According to DFT-r2SCAN, SnPTe3 in Pm (Pm order with 67% unlike pairs) (remark: doubtful) has an energy relative to the ordered P21/m structure of 19.09 meV per atom. At the r²SCAN+D3(BJ) level, SbSeCl in Cm, No. 8 (remark: doubtful: it includes the strain energy of another functional's geometry) shows an energy relative to the ordered P21/m structure of -1.482 meV per atom.